Calculated properties

compound	space group	case	theory	remark	result
antiparallel-stacked heterobilayer of CdBr$_{2}$ atop InSe with the stacking sequence AbbA BaC	-	site order bottom to top, uppercase = anion, coherently strained layers	r2SCAN+rVV10	not checked against measurements	calculated band gap 2.00 eV
amorphous 2:2:1 indium-gallium-zinc oxide	-	O atom (bonded to 1 In and 2 Ga; 3.38 Å from the defect) at interstitial H (charge -1; as H on metal; nearest metals In at 1.8 Å, Ga at 2.7 Å, In at 2.9 Å, Ga at 3.3 Å and Ga at 3.7 Å)	HSE06 on r2SCAN geometries	such values missed their lab check; a learned potential made the glass; usually not the lowest form at this charge; includes a lasting rearrangement of the glass	quadrupole coupling C_Q of ¹⁷O -5.11 MHz
SiCl$_{3}$N(C(CH$_{3}$)(NCH(CH$_{3}$)$_{2}$))(CH(CH$_{3}$)$_{2}$) on the silicon-terminated face of (111)-oriented CoSi$_{2}$	-	-	rev-vdW-DF2	a lower, chelated state may have been missed	zero-point energy change on adsorption -0.01 eV; net Bader charge on the adsorbate -0.08 e; work function change on adsorption (one adsorbate per 1.49 nm²) -0.13 eV; highest harmonic wavenumber of the adsorbate 3064 cm-1
the gas-phase dissociation AlMe3(NMe3)⁺ → AlMe3 + NMe3⁺	-	-	ωB97M-V//ωB97X-D3(BJ)	not checked against measurements	dissociation energy at 0 K 1.07 eV
adsorbed Cp layer on the Si-terminated Mo$_{5}$Si$_{3}$(110) surface	-	1.01 nm² surface supercell	rev-vdW-DF2	not checked against measurements	mean formation energy per adsorbate (1.0 per nm², against CH4(g) and H2(g)) 5.19 eV; mean formation energy per adsorbate (2.0 per nm², against CH4(g) and H2(g)) 5.21 eV; mean formation energy per adsorbate (3.0 per nm², against CH4(g) and H2(g)) 5.29 eV; mean formation energy per adsorbate (4.0 per nm², against CH4(g) and H2(g)) 5.43 eV; mean formation energy per adsorbate (5.0 per nm², against CH4(g) and H2(g)) 5.71 eV
dissociative (e,2e) reaction of gas-phase AsO$_{2}$F leading to neutral AsO$_{2}$ and the F⁺ ion	-	-	ωB97M-V//ωB97X-D3(BJ)	not checked against measurements	thermochemical threshold energy at 0 K 21.24 eV
Ca/W co-doped tetragonal ZrO$_{2}$ (P42/nmc) with 6.25% Ca and 6.25% W on the cation sites	-	fully relaxed, single Zr$_{28}$Ca$_{2}$W$_{2}$O$_{64}$ SQS	r²SCAN	not checked against measurements; the tetragonal cell is distorted, and is tetragonal only on average	mean optical permittivity 5.02
amorphous 10:1:1 indium-gallium-zinc oxide	-	O atom (bonded to 3 In and 1 Zn; 3.92 Å from the defect) at an O vacancy holding one H (charge +1; as H on metal; the missing O was bonded to 4 In; nearest metals In at 2.2 Å, In at 2.2 Å, In at 2.5 Å, In at 3.1 Å and Zn at 3.4 Å)	r²SCAN	such values missed their lab check; a learned potential made the glass	quadrupole coupling C_Q of ¹⁷O -2.50 MHz; field-gradient asymmetry η 0.71
RhAl	Pm$\bar{3}$m, cubic	Cl diffusing interstitially	PBEsol on rescaled r2SCAN geometries	not checked against measurements; the small cell strains the interstitial, raising its energy; the small cell strains the saddle, raising its energy	migration barrier for diffusion in three dimensions (without zero-point energy) 0.37 eV; migration barrier for diffusion in three dimensions (with zero-point energy from r2SCAN) 0.36 eV
the reaction Ir(acac)* → Ir(CH3C(O)CHC(CH2)O)* + H* on Al/Ir-terminated IrAl(110)	-	acac: acetylacetonate	rev-vdW-DF2	-	C-H distance in the transition state (breaking bond) 1.46 Å; magnitude of the transition state's imaginary frequency (rigid slab) 797 cm-1; net Bader charge on the adsorbate in the transition state -1.19 e; zero-point correction to the forward barrier -0.12 eV
reaction Al(N(CH3)2)2(acac)* → Al(N(CH3)2)2* + acac* on Al-terminated RuAl(100)	-	acac: acetylacetonate	r2SCAN+rVV10//rev-vdW-DF2	this method puts whole depositions too far uphill	reaction energy (each species adsorbed separately) 1.21 eV
aqueous conversion of [Mn(C2H7NO)(H2O)4]²⁺ (octahedral, sextet, ligand bound by 1 alcohol OH and 1 amine N, protonated at coordinated alcohol O) to [Mn(C2H7NO)(H2O)3]²⁺ (trigonal bipyramidal, sextet, ligand bound by 1 alcohol OH and 1 amine N, protonated at coordinated alcohol O)	-	balanced by liquid water; ligand, in any protonation state: ethanolamine	r2SCAN-D4/SMD//B3LYP-D4 with no outer waters	not checked against measurements	standard Gibbs energy change at 25 °C 15.9 kJ/mol
wurtzite GaN	P63mc	Sn on Ga's site next to a vacancy of Ga, net spin 1 μB at charge -1 and 0 μB at charge -2	HISS + one-dimensional multiphonon theory with HSE06 coupling	such values missed their lab check badly, and real capture can be far faster	direct multiphonon capture cross-section at 300 K (electron capture at charge -1) 8.8e-22 cm²
alpha-Al2O3	R-3c	H on O's site	HSE	this charge state isn't settled	distance from the H atom to its nearest neighbour, Al (charge -2) 1.62 Å; displacement of the H atom from the lattice site (charge -2) 1.26 Å; distance from the H atom to its nearest neighbour, Al (charge -3) 1.68 Å; displacement of the H atom from the lattice site (charge -3) 1.25 Å
electron-impact ion-pair formation from gas-phase HNC giving H⁺ and CN⁻	-	parent molecule: hydrogen isocyanide	B2GP-PLYP-D3(BJ)//ωB97X-D3(BJ)	not checked against measurements	thermochemical threshold energy at 0 K 14.43 eV
gas-phase reaction Be(NH2)2 → Be(NH2) + NH2	-	-	a collision-limit estimate on ωB97M(2)//PBE0-D3(BJ)	not checked against measurements	log10 of an upper bound on the high-pressure rate constant in s⁻¹ (200 °C) -35.2; log10 of an upper bound on the high-pressure rate constant in s⁻¹ (300 °C) -25.9; log10 of an upper bound on the high-pressure rate constant in s⁻¹ (400 °C) -19.4
Cu	Fm-3m	C trapped at a vacancy, vacancies in equilibrium, under 1 bar each of CH4 and H2, if no compound forms	RPBE on rescaled r2SCAN geometries	not checked against measurements	log10 of the solubility in C atoms per host atom (100 °C) -54.7; log10 of the solubility in C atoms per host atom (400 °C) -27.5; log10 of the solubility in C atoms per host atom (800 °C) -14.7
beta-Si$_{3}$N$_{4}$	P6$_{3}$/m, hexagonal	Cr on the Si site (Cr$_\text{Si}$), charge -1, spin 3/2, about Cs symmetry, nucleus: Cr with 4 N at 1.89 to 1.91 Å, part of the defect and with the most spin	r2SCAN on HSE06 geometries	not checked against measurements; the sign means little, as η is near 1	quadrupole coupling eQVzz/h of ⁵³Cr 31.0 MHz
rutile GeO2	P42/mnm	Si on Ge's site	r2SCAN with HSE06 band edges	-	highest stable charge 1 e; lowest stable charge 0.00 e
dried amorphous SiO$_{2}$ surface with strained, exposed Si and a free OH density of 1.4 nm⁻²	-	surface Si atom (bonded to 4 O, and to N of the adsorbate; 1.4 Å below the adsorbate-free surface's top heavy atom) beside intact adsorbed Hf(NEtMe)4, θ = 0.69 nm⁻²	HSE06 ΔSCF on r2SCAN+rVV10 geometries	its lab check passed, but had no case like this; one small patch, and a learned potential made the glass; the surface is metastable, as it has a lower form; at best metastable, as a reacted form is lower	core-level Si 2p3/2 binding energy (from the vacuum level of the adsorbate-free surface, calibrated to one measured line) 108.99 eV; core-level Si 2p3/2 binding-energy shift (relative to the substrate's own line) 0.14 eV
Ti grown pseudomorphically on Ru(0001)	-	-	r2SCAN+rVV10	this method missed its lab check on wetting	energy per atom to add monolayer 1 from the unstrained bulk metal (negative if it wets) -0.32 eV; energy per atom to add monolayer 2 from the unstrained bulk metal 0.13 eV; energy per atom to add monolayer 3 from the unstrained bulk metal 0.21 eV; change in surface energy from the first monolayer, against the bulk metal -0.82 J/m²; binding energy per atom of the first monolayer against free atoms (positive if bound) 5.20 eV; energy per atom to bury the first monolayer under the substrate's top layer -0.40 eV
indium zinc oxide (amorphous, 5 In per 1 Zn)	-	In atom (bonded to 6 O; 2.57 Å from the defect) at an O vacancy holding two H (charge +2; as one H on metal and a hydroxyl; the missing O was bonded to 3 In; nearest metals In at 2.1 Å, In at 2.1 Å, In at 2.3 Å, In at 3.4 Å and In at 3.6 Å)	LAK on r2SCAN geometries	such values missed their lab check, which had only other elements; a learned potential made the glass; includes a lasting rearrangement of the glass; the sign means little, as η is near 1	quadrupole coupling C_Q of ¹¹⁵In -167 MHz
loss of CH$_{2}$OH from CF$_{3}$CH$_{2}$OH to give CF$_{3}$ in the gas phase	-	parent molecule: 2,2,2-trifluoroethanol	B2GP-PLYP-D3(BJ)//ωB97X-D3(BJ)	not checked against measurements	bond dissociation energy at 0 K 3.96 eV
the gas-phase dissociation CFClI2⁺ (rearranged) → CClI2 + F⁺	-	-	ωB97M-V//ωB97X-D3(BJ)	not checked against measurements	dissociation energy at 0 K 12.44 eV